- neutral Ar atom interacting with a neutral Ba atom in vacuum, lowest-energy electronic solution found, vs. two non-interacting atoms: scalar-relativistic PBE0 (remark: not checked against measurements) interatomic potential at 1.2 Å 92.33 eV, interatomic potential at 1.3 Å 65.40 eV, interatomic potential at 1.4 Å 47.13 eV, interatomic potential at 1.5 Å 33.95 eV, interatomic potential at 1.6 Å 24.40 eV, interatomic potential at 1.8 Å 12.74 eV
- neutral Zn atom interacting with a neutral Sb atom in vacuum, lowest-energy electronic solution found, vs. two non-interacting atoms: scalar-relativistic LDA (remark: not checked against measurements) interatomic potential at 2.2 Å -0.337 eV, interatomic potential at 2.4 Å -0.569 eV, interatomic potential at 2.6 Å -0.605 eV
- neutral Nb atom interacting with a neutral Xe atom in vacuum, lowest-energy electronic solution found, vs. two non-interacting atoms: scalar-relativistic ωB97M-V (remark: not checked against measurements) interatomic potential at 0.35 Å 8520.6 eV, interatomic potential at 0.4 Å 5858.0 eV, interatomic potential at 0.45 Å 4215.9 eV, interatomic potential at 0.5 Å 3139.9 eV, interatomic potential at 0.6 Å 1811.5 eV, interatomic potential at 0.7 Å 1056.6 eV
- an isolated pair of neutral Zn atoms, lowest electronic state found, relative to the separate atoms: scalar-relativistic ωB97M-V (remark: not checked against measurements) interatomic potential at 0.25 Å 9306.3 eV, interatomic potential at 0.3 Å 6079.2 eV, interatomic potential at 0.35 Å 4109.3 eV, interatomic potential at 0.4 Å 2765.2 eV, interatomic potential at 0.45 Å 1922.0 eV, interatomic potential at 0.5 Å 1383.1 eV
- neutral Y atom interacting with a neutral Sb atom in vacuum, lowest-energy electronic solution found, vs. two non-interacting atoms: scalar-relativistic MP2 (remark: not checked against measurements) interatomic potential at 0.9 Å 373.2 eV, interatomic potential at 1 Å 243.0 eV, interatomic potential at 1.1 Å 163.3 eV, interatomic potential at 1.2 Å 111.6 eV, interatomic potential at 1.3 Å 76.73 eV, interatomic potential at 1.4 Å 52.46 eV
- an isolated pair of neutral Ca and Ag atoms, lowest electronic state found, relative to the separate atoms: scalar-relativistic ωB97M-V (remark: not checked against measurements) interatomic potential at 1.2 Å 54.72 eV, interatomic potential at 1.3 Å 36.36 eV, interatomic potential at 1.4 Å 24.28 eV, interatomic potential at 1.5 Å 16.30 eV, interatomic potential at 1.6 Å 10.89 eV, interatomic potential at 1.8 Å 4.796 eV
- neutral Cl atom interacting with a neutral Ni atom in vacuum, lowest-energy electronic solution found, vs. two non-interacting atoms: scalar-relativistic ωB97M-V (remark: not checked against measurements) interatomic potential at 1.1 Å 35.68 eV, interatomic potential at 1.2 Å 21.57 eV, interatomic potential at 1.3 Å 12.27 eV, interatomic potential at 1.4 Å 6.126 eV, interatomic potential at 1.5 Å 2.104 eV, interatomic potential at 1.6 Å -0.476 eV
- isolated neutral Pt–Pt diatomic system, lowest-energy electronic solution found, vs. two non-interacting atoms: scalar-relativistic ωB97M-V (remark: not checked against measurements) interatomic potential at 1 Å 328.8 eV, interatomic potential at 1.1 Å 203.1 eV
- neutral P atom interacting with a neutral As atom in vacuum, lowest-energy electronic solution found, vs. two non-interacting atoms: scalar-relativistic ωB97M-V (remark: not checked against measurements) interatomic potential at 0.5 Å 993.7 eV, interatomic potential at 0.6 Å 558.2 eV, interatomic potential at 0.7 Å 319.0 eV, interatomic potential at 0.8 Å 193.5 eV, interatomic potential at 0.9 Å 123.3 eV, interatomic potential at 1 Å 80.66 eV
- neutral C atom interacting with a neutral V atom in vacuum, lowest-energy electronic solution found, vs. two non-interacting atoms: scalar-relativistic MP2 (remark: not checked against measurements) interatomic potential at 0.8 Å 55.22 eV, interatomic potential at 0.9 Å 29.34 eV, interatomic potential at 1 Å 14.15 eV, interatomic potential at 1.1 Å 5.566 eV, interatomic potential at 1.2 Å 0.553 eV, interatomic potential at 1.3 Å -2.363 eV
- neutral Be atom interacting with a neutral P atom in vacuum, lowest-energy electronic solution found, vs. two non-interacting atoms: scalar-relativistic ωB97M-V (remark: not checked against measurements) interatomic potential at 0.7 Å 71.07 eV, interatomic potential at 0.8 Å 46.98 eV, interatomic potential at 0.9 Å 32.23 eV, interatomic potential at 1 Å 22.23 eV, interatomic potential at 1.1 Å 14.89 eV, interatomic potential at 1.2 Å 9.513 eV
- an isolated pair of neutral Hf atoms, lowest electronic state found, relative to the separate atoms: scalar-relativistic ωB97M-V (remark: not checked against measurements; lacks spin-orbit coupling, which matters here) interatomic potential at 1.1 Å 156.1 eV, interatomic potential at 1.2 Å 97.08 eV, interatomic potential at 1.3 Å 61.13 eV, interatomic potential at 1.4 Å 38.00 eV, interatomic potential at 1.5 Å 23.23 eV, interatomic potential at 1.6 Å 13.91 eV